{"formula": "Sn4SSe7", "sg": "P3m1", "xc": "rVV10", "lowest optical phonon at the zone centre (negative if imaginary) [cm⁻¹]": 16.55}